Calculated properties

- tetragonal SnGaMg5 (space group P4/mmm), point defect Hg(Ga), 1/8 substitution: LDA (remark: doubtful: it includes the strain energy of another functional's geometry) ΔE_sub -0.57 eV
- monoclinic InAgMgS3 (space group Cm): PBEsol (remark: doubtful) directionally averaged hole effective mass (harmonic mean) 1.000 m0
- β-nickel oxalate: LDA (remark: not the ground state) largest on-site spin moment 1.566 Bohr magnetons
- orthorhombic Nb2MnGe (space group Ama2): LDA density of states within about 0.4 eV of the Fermi energy 0.620 states/eV per atom, alloy formation enthalpy from the Pm-3n parent compounds Mn3Ge and Nb3Ge -11.13 meV/atom
- monoclinic Sc5CO5 (space group C2/m), point defect V(O)^0 (site 3 of 3), supercell of 33 atoms: r2SCAN average nearest-neighbor outward relaxation at the defect site 0.047 Å, maximum change in position of a host atom 0.084 Å
- HfMn8Al3 (space group P3m1), In substituting for Al (next to 3 Al, 1 Hf and 12 Mn), 1 in 9: r2SCAN+rVV10 (remark: doubtful: the cells may be in different spin or electronic states, so their differences needn't come from the stated change) density of states within about 0.4 eV of the Fermi energy 0.668 states/eV per atom, DOS spin polarization near EF -28.55 %, total spin magnetic moment of the cell 83.72 Bohr magnetons, largest on-site spin moment 3.838 Bohr magnetons
- rhombohedral ZrGe2N4 (space group R3m), point defect Al(Ge) (3-fold site), 1/8 substitution: LDA (remark: doubtful: it includes the strain energy of another functional's geometry) ΔE_sub -1.38 eV
- triclinic Ir4P3N5 (space group P1): N12 (remark: doubtful: the gap is so narrow that the bands may be inverted) directionally averaged hole effective mass (harmonic mean) 0.413 m0